DFT results

Compound & Symmetry & Case & Functional & Remark & Result & measured \\
\hline
Li4SrBi2 & R-3m & - & r2SCAN & - & lattice parameter a 4.811 Å; c lattice constant 25.78 Å & - \\
TiMnCoGe & F-43m & (110) surface, 8.1 Å film & rev-vdW-DF2 & doubtful: it includes the strain energy of another functional's geometry & surface energy γ 2.35 J m-2 & - \\
PbHfSr2O6(0 1 0) surface & P21/c & 8.8 Å thick film & HSE06 & - & valence band maximum below the vacuum level 6.98 eV & - \\
Cu2Co5 & Immm & - & r2SCAN & - & average volume per atom 11.0 A^3/atom & - \\
HfGe3O8 & P2/m & Ag on the Ge site (site 2 of 2), on 1 of 12 sublattice sites & SOGGA11 & doubtful & calculated width of the largest electronic gap close to EF 1.118 eV & - \\
MgPtO3 & R3c & - & r2SCAN & - & median optical transition energy E_med 4.099 eV & - \\
Sc2GeSe & R-3m & - & PBEsol & - & average DOS within approximately ±0.2 eV of the Fermi level 0.246 states/eV per atom; average vF 5.112 10⁵ m/s & - \\
Al12Si(0 0 1) surface & Im-3 & 7.6 Å thick film & HISS & - & calculated bandgap energy 0.00 eV & - \\
AlInSe3 & Cmc21 & - & r2SCAN+D3(BJ) & - & lattice parameter a 3.926 Å; b-axis length 20.29 Å; c lattice constant 6.431 Å & - \\
Cu2Ca3 & P4/mbm & Sc on the Ca site (6-fold site), on 1 of 18 sublattice sites & rev-vdW-DF2 & - & average DOS within approximately ±0.4 eV of the Fermi level 0.718 states/eV per atom & - \\
AgKCsSb(1 1 0) surface & Ama2 & 12.8 Å thick film & MS-B86bl & - & valence band maximum below the vacuum level 2.48 eV & - \\
stannite copper cadmium tin sulfide & - & Lu on the Sn site, on 1 of 4 sublattice sites & HSE06 & doubtful & calculated width of the largest electronic gap close to EF 1.238 eV & undoped Cu2CdSnS4 (tetragonal, I-42m): band gap 1.38 eV \\